Calculated properties

DFT (r2SCAN) predicts that ZrScN (space group #156) has a R at λ = 450 nm of 37 %, a R at λ = 550 nm of 44 %, a R at λ = 633 nm of 46 % and a R at λ = 650 nm of 46 %. DFT (r2SCAN) predicts that WTa (space group #11) (remark: metallic, and in good metals electrons carry most of the heat) has an electronic heat conductivity λ_e at 300 K by the Wiedemann–Franz–Lorenz law of 87 W m⁻¹ K⁻¹, a Pugh's ratio B/G of 3.25, a longitudinal sound velocity of 4.48 km s⁻¹, a transverse speed of sound of 2.09 km s⁻¹, an average elastic wave velocity v_m of 2.35 km s⁻¹, a Debye temperature θ_D of 274 K and a minimum lattice thermal conductivity κ_min of 0.73 W m⁻¹ K⁻¹. r2SCAN+U shifted to the HSE06 gap predicts that W2Mn2Ca3O12 (space group #1) has a principal refractive index at 589 nm (40° from a) of 2.18, a principal refractive index at 589 nm (axis inclined 35° to c) of 2.32 and a principal refractive index at 589 nm (54° from a) of 2.34. DFT (r2SCAN) predicts that Ga2Ca3Si2 (space group #12) has a L* value of 70, an a* of 5, a CIE b* of -1 and a colour coordinate C* (CIELAB) of 5.